Calculated properties

C on O's site next to Ga on In's site in bixbyite In2O3 in Ia-3 (charge +2, C1 symmetry) was studied in HSE06 at r²SCAN's lattice, where its mean C–O distance (defect C to 2 O neighbours) equals 1.267 angstrom.